Calculated properties

| formula | space group | system | method | remark | result |
|---|---|---|---|---|---|
| GaAl₄P₄As | R3m | - | PET-OMat-S (machine-learned potential) | - | atomic volume 21.4 Å³/atom |
| marcasite-type ruthenium diantimonide | - | - | DFT-HSE06 | - | lowest zone-center optical phonon frequency (negative if imaginary) 94.90 cm^-1 |
| Mg4CdS5 | I-4m2 | - | DFT-PBEsol | - | signed birefringence (nε − nω) -0.011 |
| IrPdNi2Si2 | P4mm | - | DFT (LDA) | - | formation energy per atom -0.66 eV per atom |
| CaNi₂P₂ | I4/mmm | - | DFT-PBEsol | - | bulk modulus B 131 GPa |
| Y₂Ag₂Se₃S | Cm | at 4 gigapascals | DFT-r2SCAN | without LO-TO splitting | highest Γ-point phonon frequency 295 cm^-1 |
| AlB2-type vanadium diboride | - | - | DFT-HSE06 | - | density of states N(E) averaged over approximately EF ± 0.4 eV 0.294 states/eV per atom |
| pyrite-type GeN₂ | Pa-3 | - | DFT-PBEsol | - | ν (Hill average) 0.155; aggregate compressional wave velocity VP 9.327 km/s; S-wave velocity of the polycrystalline material 5.958 km/s; ΘD (elastic) 952.8 K |